Compound, System, Functional, Remark, "Spin-only total magnetic moment of the supercell, charge state +1 [μ_B]", "d_min of the O atom (bond to C, q = +1) [Å]", "IAO charge of the O atom, charge state +1 [e]", "Largest Hirshfeld-projected spin on any one atom, an C atom, charge state +1 [μ_B]"
interstitial O near the interface of SiO2 on the polar faces of 4H-SiC, "0.6 Å into the amorphous SiO2 from interface 2, the C face, (000-1), of 4H-SiC against SiO2, bonded to 1 C + 2 Si at charge +2, bonded to 2 Si at charge -2", hybrid DFT (HSE06), one site in one model, 1, 1.297, -0.50, 0.23